{"compound": "tetradymite-type Sb2SeTe2", "system": "nanosheet, number of layers: 2", "method": "PBE+D3(BJ)", "mean nearest-neighbour (NN) spacing [Å]": 2.983, "vertical height h between the lowest and highest atoms [Å]": 16.89, "average layer spacing d_avg [Å]": 9.836}
{"compound": "cubic zinc sulphide", "system": "(110) slab, film thickness 7.6 Å", "method": "DFT (PBEsol)", "mean nearest-neighbour (NN) spacing [Å]": 2.265, "extent of the slab's atomic coordinates along the surface normal [Å]": 6.005, "shortest nearest-neighbor distance [Å]": 2.249}
{"compound": "alpha-PbO2-type germania", "space_group": "Pbcn", "system": "(100) slab, film thickness 4.3 Å", "method": "r2SCAN meta-GGA", "mean nearest-neighbour (NN) spacing [Å]": 1.762, "extent of the slab's atomic coordinates along the surface normal [Å]": 4.128, "shortest nearest-neighbor distance [Å]": 1.741}
{"compound": "NiPdFeMn", "space_group": "P4mm", "system": "(110) slab, film thickness 5.7 Å", "method": "DFT (PBEsol)", "mean nearest-neighbour (NN) spacing [Å]": 2.460, "extent of the slab's atomic coordinates along the surface normal [Å]": 4.165, "shortest nearest-neighbor distance [Å]": 2.373}
{"compound": "CuTi", "space_group": "P4/mmm", "system": "(110) slab, film thickness 5.6 Å", "method": "DFT-LDA", "mean nearest-neighbour (NN) spacing [Å]": 2.558, "extent of the slab's atomic coordinates along the surface normal [Å]": 3.708, "shortest nearest-neighbor distance [Å]": 2.514}
{"compound": "ordered W0.5Mo0.5C", "space_group": "P-6m2", "system": "(11-20) slab, film thickness 4.3 Å", "method": "r2SCAN meta-GGA", "mean nearest-neighbour (NN) spacing [Å]": 2.077, "extent of the slab's atomic coordinates along the surface normal [Å]": 2.706, "shortest nearest-neighbor distance [Å]": 2.035}
{"compound": "tantala", "space_group": "C2/m", "system": "(001) slab, film thickness 6.9 Å", "method": "DFT-LDA", "mean nearest-neighbour (NN) spacing [Å]": 1.902, "extent of the slab's atomic coordinates along the surface normal [Å]": 5.112, "shortest nearest-neighbor distance [Å]": 1.884}
{"compound": "rubidium graphite", "space_group": "P6/mmm", "system": "(10-10) slab, film thickness 8.6 Å", "method": "DFT (PBE)", "mean nearest-neighbour (NN) spacing [Å]": 1.608, "extent of the slab's atomic coordinates along the surface normal [Å]": 9.214, "shortest nearest-neighbor distance [Å]": 1.428}
{"compound": "Sc2CSe", "space_group": "R-3m", "system": "(11-20) slab, film thickness 7.0 Å", "method": "DFT (PBE)", "mean nearest-neighbour (NN) spacing [Å]": 2.287, "extent of the slab's atomic coordinates along the surface normal [Å]": 6.001, "shortest nearest-neighbor distance [Å]": 2.118}
{"compound": "rhodium monoboride", "space_group": "P63/mmc", "system": "(10-10) slab, film thickness 11.6 Å", "method": "DFT (PBEsol)", "mean nearest-neighbour (NN) spacing [Å]": 2.085, "extent of the slab's atomic coordinates along the surface normal [Å]": 10.50, "shortest nearest-neighbor distance [Å]": 1.962}
{"compound": "wurtzite gallium phosphide", "space_group": "P63mc", "system": "(10-10) slab, film thickness 10.1 Å", "method": "DFT (PBE)", "mean nearest-neighbour (NN) spacing [Å]": 2.338, "extent of the slab's atomic coordinates along the surface normal [Å]": 8.289, "shortest nearest-neighbor distance [Å]": 2.272}
{"compound": "CoCuSn2", "space_group": "P-3m1", "system": "(11-20) surface, 4.0 Å film", "method": "DFT (PBEsol)", "mean nearest-neighbour (NN) spacing [Å]": 2.496, "extent of the slab's atomic coordinates along the surface normal [Å]": 2.840, "shortest nearest-neighbor distance [Å]": 2.489}
{"compound": "CuAgF4", "space_group": "P21/c", "system": "(001) slab, film thickness 8.6 Å", "method": "DFT (PBE)", "mean nearest-neighbour (NN) spacing [Å]": 1.910, "extent of the slab's atomic coordinates along the surface normal [Å]": 7.455, "shortest nearest-neighbor distance [Å]": 1.843}
{"compound": "wurtzite CdTe", "space_group": "P63mc", "system": "(10-10) surface, 16.2 Å film", "method": "DFT (PBE)", "mean nearest-neighbour (NN) spacing [Å]": 2.817, "extent of the slab's atomic coordinates along the surface normal [Å]": 13.96, "shortest nearest-neighbor distance [Å]": 2.731}
{"compound": "RuMnO4", "space_group": "Cmmm", "system": "(010) surface, 9.6 Å film", "method": "DFT (PBE)", "remark": "doubtful", "mean nearest-neighbour (NN) spacing [Å]": 1.903, "extent of the slab's atomic coordinates along the surface normal [Å]": 8.903, "shortest nearest-neighbor distance [Å]": 1.847}
{"compound": "monoclinic hafnia", "system": "(010) slab, film thickness 10.3 Å", "method": "DFT (PBEsol)", "mean nearest-neighbour (NN) spacing [Å]": 2.018, "extent of the slab's atomic coordinates along the surface normal [Å]": 9.309, "shortest nearest-neighbor distance [Å]": 1.904}
{"compound": "hexagonal close-packed yttrium", "system": "(11-20) slab, film thickness 10.8 Å", "method": "DFT (PBEsol)", "mean nearest-neighbour (NN) spacing [Å]": 3.418, "extent of the slab's atomic coordinates along the surface normal [Å]": 8.827, "shortest nearest-neighbor distance [Å]": 3.416}
{"compound": "Al3NiPt", "system": "(11-20)-cut slab, ~8 Å thick, outermost Al replaced by Ge", "method": "DFT (PBE)", "mean nearest-neighbour (NN) spacing [Å]": 2.466, "vertical height h between the lowest and highest atoms [Å]": 6.588, "nearest-neighbour separation between a substitutional atom and the host film [Å]": 2.452}
{"compound": "YScN2", "space_group": "C2/m", "system": "(010) surface, 6.6 Å film", "method": "DFT (PBEsol)", "mean nearest-neighbour (NN) spacing [Å]": 2.116, "extent of the slab's atomic coordinates along the surface normal [Å]": 4.995, "shortest nearest-neighbor distance [Å]": 2.042}
{"compound": "ordered PtPdSe2Te1.5S0.5", "system": "nanosheet", "method": "r2SCAN meta-GGA", "mean nearest-neighbour (NN) spacing [Å]": 2.434, "vertical height h between the lowest and highest atoms [Å]": 1.854, "length of lattice vector a [Å]": 8.275, "cell parameter along the b axis [Å]": 8.357, "mean interatomic distance between sulfur and its 3 nearest neighbouring atoms [Å]": 2.321, "mean interatomic distance between tellurium and its 3 nearest neighbouring atoms [Å]": 2.578}
{"compound": "GeSiN2O", "space_group": "Cm", "system": "(010) slab, film thickness 7.5 Å", "method": "DFT (PBE)", "mean nearest-neighbour (NN) spacing [Å]": 1.698, "extent of the slab's atomic coordinates along the surface normal [Å]": 7.174, "shortest nearest-neighbor distance [Å]": 1.627}
{"compound": "YSc2N3", "space_group": "Immm", "system": "(001) surface, 9.8 Å film", "method": "DFT (PBEsol)", "mean nearest-neighbour (NN) spacing [Å]": 2.150, "extent of the slab's atomic coordinates along the surface normal [Å]": 8.050, "shortest nearest-neighbor distance [Å]": 2.114}
{"compound": "AlGaInN3", "space_group": "P21", "system": "(100) slab, film thickness 14.7 Å", "method": "DFT (PBEsol)", "mean nearest-neighbour (NN) spacing [Å]": 1.930, "extent of the slab's atomic coordinates along the surface normal [Å]": 13.02, "shortest nearest-neighbor distance [Å]": 1.840}
{"compound": "rammelsbergite (nickel diarsenide)", "space_group": "Pnnm", "system": "(001) slab, film thickness 3.6 Å", "method": "r2SCAN meta-GGA", "mean nearest-neighbour (NN) spacing [Å]": 2.269, "extent of the slab's atomic coordinates along the surface normal [Å]": 2.182, "shortest nearest-neighbor distance [Å]": 2.269}